Calculated properties

PET-OMat-S (machine-learned potential) run on Ge1 N1 Sr2 Zn1 [P21/m] finished: formation energy = -0.6 eV per atom
rev-vdW-DF2 run on HfBr2Cl [Amm2] finished: formation energy = -1.7 eV per atom
LDA run on Co1 Rh3 S4 Sb4 [R3] (remark: doubtful: it includes the strain energy of another functional's geometry) finished: formation energy = -0.7 eV per atom
PBEsol run on Mo1 Nb2 O6 [P-31c] finished: formation energy = -2.4 eV per atom
LDA run on NaAc2RuSe6 [Fm-3m] (remark: not the ground state; doubtful: it includes the strain energy of another functional's geometry) finished: formation energy = -0.9 eV per atom
SevenNet-l3i5 (machine-learned potential) run on C2 In2 V1 Zr3 [P3m1] finished: formation energy = -0.6 eV per atom
PBEsol run on SrSc4Ga5 [P4/mmm] finished: formation energy = -0.6 eV per atom
LAK run on Au8 Pt3 [C2/m] (remark: doubtful: it includes the strain energy of another functional's geometry) finished: formation energy = 0.1 eV per atom
HSE06 run on Al5 Co1 Rh2 W2 [P-1], ordered, space group P-1 (remark: doubtful: it includes the strain energy of another functional's geometry) finished: formation energy = -0.5 eV per atom
PBEsol run on Ag1 Cu5 Ta2 Ti2 [P4mm] finished: formation energy = 0.0 eV per atom
r2SCAN run on Nb3Ir2 [P4/mmm] finished: formation energy = -0.5 eV per atom
PBEsol run on Fe1 Ni3 [I4/mmm] finished: formation energy = -0.1 eV per atom
HSE06 run on Nb1 Ni1 Ta1 [Fmmm] finished: formation energy = -0.2 eV per atom
r2SCAN run on Ag1 Au1 In1 Ni1 [P3m1] finished: formation energy = 0.1 eV per atom
r²SCAN-L run on Ag1 Au1 Br2 Cu1 I2 [Aem2] (remark: doubtful: it includes the strain energy of another functional's geometry) finished: formation energy = -0.3 eV per atom
PET-OMat-S (machine-learned potential) run on Pd3 Pt3 Si8 [P2/m] finished: formation energy = -0.4 eV per atom